First-principles data

Task: estimate the HSE06 on r2SCAN geometries result for an O atom (bonded to 3 In; 3.75 Å from the defect) at interstitial H (charge -1; as a hydroxyl; nearest metals Zn at 2.4 Å, In at 2.7 Å, In at 2.8 Å, Zn at 2.9 Å and In at 2.9 Å) in amorphous InGaZnO4 with a low mass density of 4.75 g cm⁻³ (remark: such values missed their lab check; a learned potential made the glass; metals trap two of the electrons, and in HSE06 such forms are almost never as stable as charge +1; includes a lasting rearrangement of the glass).
Answer: C_Q(¹⁷O) 5.40 MHz